Calculated properties

When PtTeSe4 (C2/m) is calculated with TASK, the direction-averaged hole mass m_h (harmonic mean) is 0.520 m_e.
When Fr2Cs3NaH6 (Cm) is calculated with DFT-r2SCAN, the direction-averaged hole mass m_h (harmonic mean) is 1.081 m_e.
When GeInF5 (C2/c) is calculated with DFT-PBEsol (remark: doubtful: it relaxed to a cell whose proportions differ from the given one's by over 8%), the direction-averaged hole mass m_h (harmonic mean) is 2.391 m_e, the VRH shear modulus G is 13.43 GPa, the Young's modulus (Voigt–Reuss–Hill average) is 34.03 GPa, the ν (Hill average) is 0.267 and the speed of sound (longitudinal, polycrystalline) is 3.200 km/s.
We ran DFT-r2SCAN on La3NOS2 (C2/m) (remark: doubtful) and found that its direction-averaged hole mass m_h (harmonic mean) is 3.166 m_e.
We ran MVS on Li2TlAsS4 (I-42m) and found that its direction-averaged hole mass m_h (harmonic mean) is 0.770 m_e.
We ran DFT-r2SCAN on SrN3Br (P21/m) (remark: doubtful) and found that its direction-averaged hole mass m_h (harmonic mean) is 1.196 m_e.
When ordered Cs1.5Na1.5P (R-3m) is calculated with DFT-r2SCAN (remark: doubtful), the direction-averaged hole mass m_h (harmonic mean) is 1.827 m_e.
When YNbO4 (yttrium niobate) (P21/c) is calculated with AM05, the direction-averaged hole mass m_h (harmonic mean) is 5.010 m_e.
We ran DFT-r2SCAN on ScNbO4 (scandium niobate) (I41/a) and found that its direction-averaged hole mass m_h (harmonic mean) is 1.848 m_e.
We ran DFT-HSE06 on Cu2CdSnSe2S2 (Fmm2) and found that its direction-averaged hole mass m_h (harmonic mean) is 0.456 m_e and its energy of mixing ΔE_mix (reference states: Cu2CdSnSe4 and Cu2CdSnS4, both in space group I-42m) is 6.423 meV atom⁻¹.
We ran DFT-r2SCAN on Mg3HgSe2Te2 (R3m) and found that its direction-averaged hole mass m_h (harmonic mean) is 0.263 m_e.
When RbMgAuSe2 (Cmme) is calculated with SOGGA (remark: doubtful), the direction-averaged hole mass m_h (harmonic mean) is 0.521 m_e.
When BaSrCa2As2O (I4mm) is calculated with MS2, the direction-averaged hole mass m_h (harmonic mean) is 0.315 m_e.
When Na2AlGaSe4 (I-42m) is calculated with DFT-r2SCAN (remark: doubtful), the direction-averaged hole mass m_h (harmonic mean) is 0.655 m_e.
When Na2TlNbO4 (I-42m) is calculated with DFT-PBEsol, the direction-averaged hole mass m_h (harmonic mean) is 2.032 m_e.
We ran DFT (LDA) on MgGa2O4 (Cmcm) (remark: doubtful) and found that its direction-averaged hole mass m_h (harmonic mean) is 1.625 m_e.
When ScAl5N6 (P3m1) is calculated with DFT (LDA) (remark: doubtful), the direction-averaged hole mass m_h (harmonic mean) is 1.343 m_e.
We ran v2-sregTM on Ca2AgAlS4 (I-42m) and found that its direction-averaged hole mass m_h (harmonic mean) is 1.853 m_e.
We ran DFT (LDA) on RbKH2I4 (I222) and found that its direction-averaged hole mass m_h (harmonic mean) is 0.667 m_e.
We ran DFT (LDA) on Sr3Sc2O5Te (P4/mmm) (remark: doubtful) and found that its direction-averaged hole mass m_h (harmonic mean) is 0.637 m_e.
When RbNaCdS2 (I-4m2) is calculated with EV93, the direction-averaged hole mass m_h (harmonic mean) is 1.019 m_e.
We ran DFT-r2SCAN on Fr2RbK3H6 (Cm) and found that its direction-averaged hole mass m_h (harmonic mean) is 0.844 m_e, its max. Γ phonon freq. (computed cell) is 759.7 cm-1 and its energy of mixing ΔE_mix (reference states: FrK2H3 and FrRb2H3, both in space group P-3m1) is 1.703 meV atom⁻¹.
When CaAs2S4 (R-3m) is calculated with rev-vdW-DF2 (remark: doubtful), the direction-averaged hole mass m_h (harmonic mean) is 2.999 m_e.
When Ca3GeS4 (Pmm2) is calculated with TASK, the direction-averaged hole mass m_h (harmonic mean) is 0.474 m_e.
We ran rev-vdW-DF2 on Ca2SCl2 (P-3m1) and found that its direction-averaged hole mass m_h (harmonic mean) is 0.978 m_e, its VRH shear modulus G is 15.74 GPa, its Young's modulus (Voigt–Reuss–Hill average) is 39.44 GPa, its C11 is 68.52 GPa and its C12 is 19.89 GPa.
When LuAl2Ga2N5 (R3m) is calculated with DFT-PBEsol, the direction-averaged hole mass m_h (harmonic mean) is 0.693 m_e.
When Mg2Au4SeS7 (P1) is calculated with DFT-r2SCAN (remark: doubtful), the direction-averaged hole mass m_h (harmonic mean) is 1.059 m_e.
We ran OFR2 on Ba2LuO3Cl (P4/nmm) and found that its direction-averaged hole mass m_h (harmonic mean) is 1.490 m_e.
When LaBiO4 (C2/c) is calculated with MVS (remark: doubtful), the direction-averaged hole mass m_h (harmonic mean) is 2.284 m_e.
We ran DFT (LDA) on PSF3 (thiophosphoryl trifluoride) (Pmn21) and found that its direction-averaged hole mass m_h (harmonic mean) is 1.621 m_e.
We ran MS0 on GaAlSeS (P3m1) and found that its direction-averaged hole mass m_h (harmonic mean) is 0.529 m_e.
We ran DFT-r2SCAN on BaSnF4 (barium tetrafluorostannate) (Amm2) and found that its direction-averaged hole mass m_h (harmonic mean) is 1.945 m_e.